hexagonal Zr₄AuSnC₂ in P6̄m2, #187 was studied in DFT (PBEsol), where its elastic stiffness constant C44 equals 52.39 GPa, its Hill-averaged Poisson ratio equals 0.302, its polycrystalline longitudinal sound velocity equals 5.294 km s⁻¹, its transverse acoustic velocity v_T in polycrystalline form equals 2.821 km s⁻¹ and its Debye temperature from elastic constants equals 364.5 K.

Within DFT (PBEsol), monoclinic ordered In₂.₅Ga₀.₅NBi₂ in C2, #5 (remark: doubtful) is found to have an electronic density of states near the Fermi level (within about 0.4 eV) of 0.390 states/eV per atom.

hexagonal CuAlBi in P6₃mc, #186 was studied in vdW-DF3-opt2, where its atomic volume equals 21.5 A^3/atom.

Within vdW-DF-C09, trigonal BaInSnH in P3m1, #156 is found to have a reciprocal of the direction-averaged inverse hole effective mass of 0.116 m_e.

Within SevenNet-0 (machine-learned potential), orthorhombic Rb₂CdO₂ in Ibam, #72 is found to have an atomic volume of 22.3 A^3/atom.

Within PBEsol+DMFT, orthorhombic FeB in Cmcm, #63 (+1.2% biaxial strain in the (001) plane) is found to have a computed bandgap of 0.00 eV. As measured, unstrained FeB (Pnma) has a band gap of 0 eV (a metal, no gap).

Within PET-OMat-S (machine-learned potential), monoclinic ordered Ga₀.₅Al₀.₂₅In₀.₂₅As₀.₇₅Sb₀.₂₅ in Cm, #8 (+2% biaxial strain in the (100) plane, other dimensions held) (remark: without LO-TO splitting) is found to have a maximum zone-center phonon frequency (no LO-TO splitting) of 313 cm^-1.

HfZr2TiN2 in Pm was studied in HSE06 hybrid DFT, where its computed bandgap equals 0.00 eV.

Within DFT (PBEsol), tetragonal Ag₂HgSnTe₄ in I4̄2m, #121 is found to have a K_0 of 45 GPa.

Within r2SCAN meta-GGA, MgCN2 in P63/mmc is found to have an atomic volume of 10.8 A^3/atom.

Within DFT (PBEsol), orthorhombic Si₄C₃Ge in Pmm2, #25 (at 12 GPa) is found to have an atomic volume of 11.5 A^3/atom.

beta-cristobalite SiO₂ in I4̄2d, #122 (+3.6% shear strain between [110] and [001]) was studied in PET-OMat-S (machine-learned potential), where its energy relative to the unstrained structure equals 2.036 meV atom⁻¹ and its shear stress σ_s equals 1.022 GPa.

orthorhombic Rh₂CuAl₃ in Cmmm, #65 was studied in DFT-LDA (remark: doubtful: it includes the strain energy of another functional's geometry), where its E_f equals -0.79 eV atom⁻¹.

trigonal ordered CrS₁.₅Se₀.₅ in P3m1, #156 (at 2 GPa) was studied in r²SCAN+D3(BJ) (remark: without LO-TO splitting), where its maximum zone-center phonon frequency (no LO-TO splitting) equals 519 cm^-1.

Within GAM, rhombohedral ZrSn₃S₈ in R3̄m, #166 is found to have an electron band mass of 0.53 m_e.

orthorhombic Na₂PtSe₂ in Cmc2₁, #36 (+2.4% uniaxial strain along [010]) was studied in PET-MAD-S 1.6 (machine-learned potential), where its atomic volume equals 22.8 A^3/atom.